Simulation summary

1. trigonal F6 Na1 Rb1 Ru1 (P312): SevenNet-0 (machine-learned potential) incompressibility 22 GPa
2. KNaTa2O6 (Amm2): SevenNet-0 (machine-learned potential) (remark: without LO-TO splitting) highest optical phonon frequency at Γ 826 cm-1
3. C6H7N3OS (P21/c): HSE06+D3 calculated direct band gap 3.469 eV
4. trigonal Cd5 Mg1 Te6 (P3m1): MVS calculated direct band gap 2.487 eV
5. InBiTa2O8 (I-4): GAM hole effective mass m_h* harmonically averaged over directions 2.296 m₀
6. Au3Mg (I4/mmm), -1% uniaxial strain along [001]: DFT-PBEsol electronic DOS in a window of about ±0.2 eV centered on the Fermi energy 0.295 states/eV per atom, average v_F 11.52 10⁵ m/s, E(ε) − E(0) 0.343 meV atom⁻¹, uniaxial stress σ (positive in tension) -0.564 GPa
7. orthorhombic Co6 Cu1 Pd1 (Pmm2): DFT-PBEsol ΔE_f 0.06 eV atom⁻¹
8. IrIn2BiO8 (Cmmm), +1.6% biaxial strain in the (001) plane: TPSS electronic DOS in a window of about ±0.4 eV centered on the Fermi energy 0.201 states/eV per atom, spin polarization near the Fermi level 22.32 %, largest local magnetic moment (spin contribution) 0.988 μB
9. orthorhombic B3 N4 Sc1 (Amm2), chemically ordered, Ima2: DFT-r2SCAN (remark: doubtful: a label or description may not fit the structure that was computed) imaginary refractive index (193 nm) 0.985
10. tetragonal Cu1 Ga1 Te4 Zn2 (I-42m): rSCAN (remark: doubtful: it includes the strain energy of another functional's geometry) ΔE_f -0.45 eV atom⁻¹
11. tetragonal Ca1 La1 Zn1 (I4mm), under uniaxial strain of -0.8% in the [100] direction: DFT-PBEsol electronic DOS in a window of about ±0.2 eV centered on the Fermi energy 0.807 states/eV per atom, average v_F 2.946 10⁵ m/s, E(ε) − E(0) 0.303 meV atom⁻¹, uniaxial stress σ (positive in tension) -0.389 GPa
12. monoclinic C6H2F4O2 (P21/c): MACE-MPA-0+D3(BJ) (machine-learned potential) (remark: doubtful: it relaxed to a cell whose proportions differ from the given one's by over 8%) atomic volume 10.8 Å^3/atom